| formula | space group | theory | result |
|---|---|---|---|
| tetragonal Zr2Ni2Ge | No. 127 | r2SCAN | bare plasma frequency ω_pl 3.89 eV; √⟨v_F²⟩ 4.52 ×10⁵ m/s; ρλ 15.3 ×10⁻¹⁶ Ω m²; lowest free-carrier plasma energy 2.72 eV; largest principal value of ω_p 5.53 eV; ρλ along the most favorable axis 7.84 ×10⁻¹⁶ Ω m² |
| rhombohedral BaMoCl6 | No. 148 | r²SCAN+U+rVV10 | energy separation between the spin-up and spin-down valence band maxima 0.70 eV; opposite-spin conduction band edge above the CBM 1.31 eV |